According to DFT-r2SCAN, Sb substituting for Te (site 1 of 8) in WMo3Te8 [Pm] (12.5% Sb) has a density of states within about 0.4 eV of the Fermi level of 0.292 states/eV per atom.

According to BLYP, a neutral Si monovacancy in fluorite-type CoSi2 (24 atoms/cell) has a density of states within about 0.4 eV of the Fermi level of 0.437 states/eV per atom.

According to DFT-r2SCAN, neutral interstitial B in NiAs-type NiTe [#194] (+0.5% biaxial strain in the (0001) plane, 32-atom supercell) has a density of states within about 0.4 eV of the Fermi level of 0.593 states/eV per atom.

At the DFT (LDA) level, ScTe [P63/mmc] shows a density of states within about 0.4 eV of the Fermi level of 0.594 states/eV per atom.

According to optB88-vdW, a neutral Y monovacancy in C14 YMg2 [#194] (36 atoms/cell) has a density of states within about 0.4 eV of the Fermi level of 1.084 states/eV per atom.

At the DFT-r2SCAN level, Ga replacing Sn in SnCdZn3Ag3 [#25] (1 in every 4 substituted) shows a density of states within about 0.4 eV of the Fermi level of 0.268 states/eV per atom.

At the DFT-PBEsol level, vanadium replacing W (site 2 of 2) in WSiC2 [#156] (1 in every 8 substituted) (remark: doubtful: the cells may differ in a second way, such as a distortion that only some of them made, so their differences needn't come from the stated change) shows a density of states within about 0.4 eV of the Fermi level of 0.361 states/eV per atom.

According to WC, Cd replacing In (site 3 of 6) in In2NAs [#156] (Cd doping level: 16.7%) has a density of states within about 0.4 eV of the Fermi level of 0.225 states/eV per atom.

At the DFT-r2SCAN level, Cl substituting for N (next to 6 Ti) in Ti3CrN4 [Pm-3m] (6.25% Cl) shows a density of states within about 0.4 eV of the Fermi level of 0.381 states/eV per atom, a spin polarisation near the Fermi level of 4.72 %, a net spin moment of the cell of 10.68 μB and a largest spin moment on one atom of 2.807 μB.

According to vdW-DF, Ta substituting for Zr in ZrCl3 [P63/mcm] (1 in 6) (remark: doubtful) has a density of states within about 0.4 eV of the Fermi level of 0.384 states/eV per atom.

According to DFT (LDA), a neutral Ti interstitial in Ti5Te4 [I4/m] (27-atom cell) has a density of states within about 0.4 eV of the Fermi level of 0.910 states/eV per atom.

At the WC level, TiZrH4 [#12] (remark: doubtful: the average over energy may be far from the value at the Fermi level itself, and can even change the other way) shows a density of states within about 0.4 eV of the Fermi level of 0.361 states/eV per atom.